DFT results

## Lu₃Zr₂Bi₃ (P6₃/mcm, no. 193), (112̄2) face
r2SCAN+rVV10 results
vacuum work function: 3.51 eV

## BaCoN (Pnma, no. 62)
r²SCAN results
mass density: 5.60 g cm⁻³
energy above the convex hull of competing phases: 21 meV/atom
cohesive energy per atom: 4.38 eV/atom
electronic density of states at the Fermi level N(EF): 0.28 per eV per atom

## Mn₅GeB₂ (I4/mcm, no. 140)
r²SCAN results
average volume per atom: 10.7 Å³ per atom

## CaFe3Co2 (P6/mmm)
r²SCAN results
shear modulus: 65 GPa
modulus of elasticity: 165 GPa

## V₂S₃ (P2₁/m, no. 11), (101̄) face
RPBE results
remark: on (10−1), C nearest to S, O to V
RPBE energy of CO₂ fragments coadsorbed on neighboring sites: 1.01 eV

## Lu₃BiS₆ (C2/m, no. 12)
r2SCAN+rVV10 results
bulk elastic modulus: 37 GPa

## BaSrCeO₄ (Pnma, no. 62)
r²SCAN results
magnetization M: 0.00 μB per atom

## K5H(CN2)2 (P4/ncc)
r2SCAN+rVV10 results
bulk elastic modulus: 30 GPa

## K₃LaIr₆O₁₉ (R3, no. 146)
r²SCAN results
magnetization M: 0.00 μB per atom

## Sr₂MnSi₂O₇ (P4̄2₁m, no. 113)
r2SCAN+U results
mass density: 3.87 g cm⁻³
energy above the convex hull of competing phases: -16 meV/atom

## PdTi₈As₄Te₈ (R3m, no. 160), (0001) face
r²SCAN results
surface energy per unit area: 0.05 J m-2

## TlNbO₃ (P2₁/c, no. 14)
r2SCAN+rVV10 results
bulk elastic modulus: 51 GPa